Calculated properties

gas-phase dissociative ionization e⁻ + AsCl2(NHtBu) → AsCl(NHtBu) + Cl⁺ + 2 e⁻ by CCSD(T)//ωB97X-D3(BJ) (remark: not checked against measurements) => thermodynamic threshold energy at 0 K 16.21 eV
gas-phase dissociative ionization e⁻ + LaCl2(OtBu) → LaCl2 + OtBu⁺ (rearranged) + 2 e⁻ by ωB97M-V//ωB97X-D3(BJ) (remark: not checked against measurements) => thermodynamic threshold energy at 0 K 10.99 eV